{"formula": "TiAl3", "sg": "I4/mmm", "case": "substitutional Ni on the Al site (NiAl), Al on 4d in the ideal crystal, tetragonal D0_22 polymorph", "xc": "RPBE", "remark": "not checked against measurements", "formation energy relative to that of Ni's most stable site (extreme Al-rich limit, where a native defect costs no energy) [eV]": 1.40, "formation energy relative to that of Ni's most stable site (extreme Ti-rich limit, where a native defect costs no energy) [eV]": 0.00, "formation energy relative to that of Ni's most stable site (chemical potentials midway between their two extremes) [eV]": 0.20}
{"formula": "ZrAl3", "sg": "I4/mmm", "case": "off-center Ni_Zr, Strukturbericht D0_23", "xc": "DFT (PBEsol)", "remark": "not checked against measurements", "formation energy relative to that of Ni's most stable site (extreme Al-rich limit, where a native defect costs no energy) [eV]": 0.00, "formation energy relative to that of Ni's most stable site (extreme Zr-rich limit, where a native defect costs no energy) [eV]": 2.69, "formation energy relative to that of Ni's most stable site (chemical potentials midway between their two extremes) [eV]": 0.96}